DFT results

Calculations on titanium dioxide-B with PBE (remark: doubtful: it includes the strain energy of another functional's geometry) yield an energy of formation of -3.0 eV per atom. Experimentally, TiO2 (phase not stated) has a formation enthalpy of -944.7 kJ/mol, or -3.264 eV/atom (298 K).
Calculations on NaH2OCl (Cmcm) with PBE (remark: doubtful: it includes the strain energy of another functional's geometry) yield an energy of formation of -1.3 eV per atom.
Calculations on WMo$_{3}$S$_{8}$ (Pmm2) with PBE+D3(BJ) yield an energy of formation of -1.0 eV per atom.
Calculations on Cd$_{8}$S$_{3}$Se$_{3}$Te$_{2}$ (P4mm) with revTPSS (remark: doubtful: it includes the strain energy of another functional's geometry) yield an energy of formation of -0.4 eV per atom.